Q: What does HSE06 ΔSCF on r²SCAN+rVV10 geometries give for a Ti atom (in C4H12N2Ti; bonded to 2 N, and to 3 O of the surface) of the adsorbed product of the step O-H* + O-Ti(NMe2)3* → (O)2Ti(NMe2)2* + HNMe2 (earlier: Ti(NMe2)4 binds at O-H and loses NMe2 as HNMe2) on hydroxyl-covered anatase TiO₂(001) with a terminal OH density of 4.7 × 10¹⁴ cm⁻² (coverage 0.78 per nm²) (remark: its lab check passed, but had no case like this; the real surface's full reconstruction is left out; the product may have lower forms; less sure for a transition metal in a compound)?
A: The ΔBE(Ti 2p3/2) vs. the substrate peak is -1.41 eV.

Q: What does PBEsol ΔSCF on r²SCAN+rVV10 geometries give for a surface Ti atom (bonded to H and 7 Si, and to C and Ga of the adsorbate; level with the adsorbate-free surface's top heavy atom) beside reacted GaMe3 (split into C2H6Ga (on Si and Ti) and CH3 (on Si and Ti)) on clean C54 TiSi₂(001) surface (coverage 0.64 per nm²) (remark: its lab check passed, but had no case like this; the thin slab distorts; the surface is metastable, as it has a lower form; other products may be lower)?
A: The ΔBE(Ti 2p3/2) vs. the substrate peak is 0.46 eV.

Task: estimate the PBEsol ΔSCF on r²SCAN+rVV10 geometries result for a surface Ti atom (bonded to 3 O, and to O and 2 Cl of the adsorbate; 1.1 Å above the adsorbate-free surface's top heavy atom) beside intact adsorbed MoOCl4 on (111) surface of TiN with a full oxygen overlayer where the next nitrogen layer would lie and hydrogen on every third oxygen atom (coverage 1.08 per nm²) (remark: its lab check passed, but had no case like this; an idealized termination; a bond of the surface opens).
Answer: ΔBE(Ti 2p3/2) vs. the substrate peak 0.28 eV

Q: What does PBEsol ΔSCF on r²SCAN+rVV10 geometries give for a Ti atom (in Cl3Ti; bonded to 3 Cl, and to 3 Si and 4 Ni of the surface) of reacted TiCl4 (split into Cl3Ti (on Ni and Si) and Cl (on Si)) on bare NiSi(010), in the setting Pnma, whose b is the shortest axis (coverage 0.89 per nm²) (remark: not checked against measurements; the thin slab distorts; the surface is metastable, as it has a lower form; other products may be lower; less sure for a transition metal in a compound)?
A: The Ti 2p3/2 chemical shift from titanium bonded to 4 Cl in the free TiCl₄ molecule, vacuum-referenced by adding the adsorbate-free surface's work function is -5.32 eV.

Task: estimate the r²SCAN ΔSCF on r²SCAN+rVV10 geometries result for a Ti atom (in Cl2Ti; bonded to 2 Cl, and to 2 O and Mo of the surface) of reacted TiCl4 (split into Cl2Ti (on Mo and O) and 2 × Cl (on Mo)) on Mo(110) surface with a 1/2 ML (2×1) oxygen overlayer in threefold sites (coverage 0.89 per nm²) (remark: not checked against measurements; other products may be lower; less sure for a transition metal in a compound).
Answer: Ti 2p3/2 chemical shift from titanium bonded to 4 Cl in the free TiCl₄ molecule, vacuum-referenced by adding the adsorbate-free surface's work function -4.28 eV, initial-state Ti 2p3/2 CLS vs Ti bonded to 4 Cl in TiCl₄(g), after adding Φ of the adsorbate-free surface -0.86 eV and relaxation contribution to the Ti 2p3/2 chemical shift relative to Ti bonded to 4 Cl in the free TiCl₄ molecule, after addition of the adsorbate-free substrate's work function -3.42 eV

Q: What does HSE06 ΔSCF on r²SCAN+rVV10 geometries give for a Ti atom (bonded to 4 N, and to O of the surface) of intact adsorbed Ti(NMe2)4 on bare amorphous InGaZnO4 (coverage 0.86 per nm²) (remark: not checked against measurements; one small patch, and a learned potential made the glass; at best metastable, as a reacted form is lower; less sure for a transition metal in a compound)?
A: The core-level Ti 2p3/2 binding-energy shift (relative to Ti bonded to 4 N in gaseous Ti(NMe2)4) is 1.60 eV.

Task: estimate the RPBE ΔSCF on r²SCAN+rVV10 geometries result for a Ti atom (in Cl3Ti; bonded to 3 Cl, and to 3 Rh of the surface) of the adsorbed product of the step TiCl4 → TiCl3* + Cl* on adsorbate-free Rh (111) facet (coverage 1.01 per nm²) (remark: not checked against measurements; the product may have lower forms; less sure for a transition metal in a compound).
Answer: Ti 2p3/2 chemical shift from titanium bonded to 4 Cl in the free TiCl₄ molecule, vacuum-referenced by adding the adsorbate-free surface's work function -4.64 eV